Calculated properties

Formula  Space group  Functional  Remark  Excess enthalpy over a mechanical mixture of R3m Sc₂Ir₃In₂ and R3m Zr₂Ir₃In₂ [meV atom⁻¹]
monoclinic In₄Ir₆ScZr₃  No. 6  DFT-HSE06  doubtful: it includes the strain energy of another functional's geometry  3.516